Calculated properties

Cs2Ga2As2O in C2/m
functional: MACE-MPA-0 (machine-learned potential)
cell volume per atom: 27.9 Å3/atom

AuAg5 in P4/mmm
functional: PET-MAD-S 1.6 (machine-learned potential)
cell volume per atom: 17.5 Å3/atom